At the r2SCANh level, Y16CuGa15O48 (space group P-1) (remark: the magnetic order is undecided) shows a magnetic moment per atom of 0.03 Bohr magnetons per atom.
At the r²SCAN level, monoclinic Sc4CO3 (space group #12) shows a G of 128 GPa and a Young modulus of 311 GPa.
At the r²SCAN level, orthorhombic Sn4RhSm4 (space group #62) shows a G of 37 GPa and a Young modulus of 95 GPa.
At the r²SCAN level, orthorhombic Ir4Pt3PdNi8O32 (space group #25) shows a largest atomic magnetic moment of 1.49 Bohr magnetons, a saturation magnetization of 0.01 T, a magnitude of the spin polarization at the Fermi level of 12 % and an E(lowest non-FM order) − E(FM) of -8 meV per magnetic atom.
At the r2SCAN+rVV10 level, triclinic MoSi7Se8S7F (space group #1) shows an average volume per atom of 24.4 A^3/atom.
At the r²SCAN level, triclinic Ca6Te2O13 (space group #1) shows a density of 4.02 g/cc, a signed distance to the hull of all other phases (positive above) of 59 meV atom⁻¹ and an energy of cohesion of 5.01 eV per atom.
According to r2SCAN+U, the (0001) facet of rhombohedral Ni3MgBaO8 (space group #166) (treated as non-magnetic) has a VBM depth below vacuum of 3.23 eV.
At the r2SCAN+rVV10 level, the (11-20) facet of hexagonal Ba5As3 (space group #193) shows a surface energy γ of 0.61 J/m2.
At the r²SCAN level, Ta8Ni3Al13 (space group R-3m) shows an average volume per atom of 14.8 A^3/atom.
According to an estimate of Ce³⁺'s light (r2SCAN+U ΔSCF and a learned potential's force constants), orthorhombic YNaSiO4 (space group #62) has an estimated Stokes shift for trivalent cerium of 0.35 eV and an estimated bandwidth of each component of the Ce³⁺ emission doublet at 300 K of 251 meV.
At the r2SCAN+U level, orthorhombic FeMgO2 (space group #51) shows an average volume per atom of 9.8 A^3/atom.
At the r2SCAN+U level, triclinic Ir4Cu4BiBa7O24 (space group #2) shows a compression modulus of 113 GPa.
At the r²SCAN level, Ti14Nb5O4N17 (space group P-1) shows a density of 5.88 g/cc, a signed distance to the hull of all other phases (positive above) of 84 meV atom⁻¹, an energy of cohesion of 6.68 eV per atom and a DOS(EF) of 0.35 per eV per atom.
At the r²SCAN level, CsNb4O10 (space group P-1) (remark: the magnetic order is undecided) shows a largest atomic magnetic moment of 0.11 Bohr magnetons, a saturation magnetization of 0.04 T, a magnitude of the spin polarization at the Fermi level of 40 % and an E(lowest non-FM order) − E(FM) of 3 meV per magnetic atom.
At the r²SCAN level, the (0 1 0) facet of triclinic Ru2Cr2La3SrO12 (space group #1) shows a surface energy γ of 1.44 J/m2.
According to r2SCAN+rVV10, ScHfAsP (space group R3m) has a density of 7.22 g/cc, a signed distance to the hull of all other phases (positive above) of 38 meV atom⁻¹, an energy of cohesion of 5.87 eV per atom and a DOS(EF) of 0.37 per eV per atom.
At the r2SCAN+rVV10 level, the (2 1 2) facet of tetragonal Ga2Mg29Te32 (space group #111) (remark: may be polar) shows a surface energy γ of 0.56 J/m2.
At the r²SCAN level, orthorhombic RuSi2 (space group #64) shows a magnetic moment per atom of 0.00 Bohr magnetons per atom.
At the r²SCAN level, the (0 1 -1) facet of triclinic ZnLa3SrLiSb2O12 (space group #1) (remark: may be polar) shows a surface energy γ of 1.35 J/m2.
At the r²SCAN level, Sr3Ca3CuNi4O15 (space group C2) shows an average volume per atom of 11.8 A^3/atom.
At the r2SCAN+rVV10 level, tetragonal Ta3Sr2Cs2O10 (space group #139) shows an enthalpy of formation of -3.09 eV per atom.
According to r2SCANh, triclinic Ti8PbSi15O48 (space group #1) has a density of 3.49 g/cc and a signed distance to the hull of all other phases (positive above) of 51 meV atom⁻¹.
According to r2SCAN+rVV10, the (1 1 0) facet of zinc-blende AlP has a CBM depth below vacuum (semi-local functional) of 4.09 eV and an E_vac − E_VBM (semilocal DFT) of 5.95 eV.
At the HSE06 level, hexagonal TiMgAg3TlO6 (space group #188) shows a magnetic moment per atom of 0.00 Bohr magnetons per atom.
At the r2SCAN+rVV10 level, cubic NaRb2AsCl6 (space group #225) shows a compression modulus of 26 GPa.
At the r2SCAN+D4 level, trigonal W12Te2Se11S11 (space group #157) shows a compression modulus of 50 GPa.
At the r²SCAN level, monoclinic Al4Fe3 (space group #12) shows a square root of the Fermi-surface average of v_F² of 2.08 10⁵ m/s, an a-axis plasma frequency of 1.71 eV, an ωp,b of 1.82 eV and an ωp (E ∥ c) of 1.11 eV.
According to r²SCAN, cubic IrReSi2 (space group #225) has a density of 13.99 g/cc, a signed distance to the hull of all other phases (positive above) of 156 meV atom⁻¹, an energy of cohesion of 6.38 eV per atom and a DOS(EF) of 0.13 per eV per atom.
At the r2SCAN+rVV10 level, Mg4Zn4P12ON24 (space group R3m) shows a density of 3.46 g/cc, a signed distance to the hull of all other phases (positive above) of 38 meV atom⁻¹ and an energy of cohesion of 4.71 eV per atom.
At the r²SCAN level, monoclinic Zr4N5 (space group #12) shows a G of 123 GPa and a Young modulus of 311 GPa.
According to vdW-DF-cx, rhombohedral Ga3PSe2 (space group #160) has an enthalpy of formation of -0.48 eV per atom.
According to r²SCAN, hexagonal Hf3CsN4 (space group #187) has an enthalpy of formation of -1.52 eV per atom.